NaIO2F2 (space group Cmcm), +1.2% biaxial strain in the (010) plane; PBEsol; maximum first-shell bond length around sodium 2.383 Å; strain perpendicular to the (010) plane -0.344 %
NaLi2F3 (space group P2/m), -1% biaxial strain in the (010) plane; PBEsol; maximum first-shell bond length around sodium 2.189 Å; strain perpendicular to the (010) plane 0.679 %